First-principles data

ferroelectric orthorhombic hafnium dioxide, titanium substituting for hafnium (Ti_Hf), charge +2, spin 1, about C1 symmetry, nucleus: O with 3 Hf at 2.02 to 2.22 Å, 2.66 Å from the atom with the most spin by r2SCAN on HSE06 geometries (remark: a lower, rearranged state exists; the electron may be partly the host's own; in a test radical the isotropic part was over 25% off the all-electron value) => isotropic part of the ¹⁷O hyperfine tensor -6.67 MHz, A_dip(¹⁷O) (A∥ = A_iso + 2A_dip) -6.02 MHz
alpha-aluminium oxide, nitrogen substituting for oxygen paired with zirconium substituting for aluminum (N_O–Zr_Al), charge -1, spin 1/2, about C1 symmetry, nucleus: O with 3 Al at 1.81 to 2.04 Å and 1 Zr at 2.22 Å, 2.22 Å from the atom with the most spin by PBEsol on HSE06 geometries => isotropic part of the ¹⁷O hyperfine tensor -11.0 MHz, A_dip(¹⁷O) (A∥ = A_iso + 2A_dip) -3.72 MHz, N↑ − N↓ in the atom's Voronoi cell 0.044 electrons
monoclinic zirconium oxide, gallium substituting for zirconium paired with fluorine at an interstitial site (Ga_Zr–F_i), charge -1, spin 1/2, about C1 symmetry, nucleus: O with 3 Zr at 2.05 to 2.11 Å, 4.59 Å from the atom with the most spin by DD-PBE0 on HSE06 geometries (remark: this charge is never the stable one) => isotropic part of the ¹⁷O hyperfine tensor -4.23 MHz, A_dip(¹⁷O) (A∥ = A_iso + 2A_dip) -3.09 MHz, ¹⁷O quadrupole coupling constant -0.77 MHz, N↑ − N↓ in the atom's Voronoi cell 0.018 electrons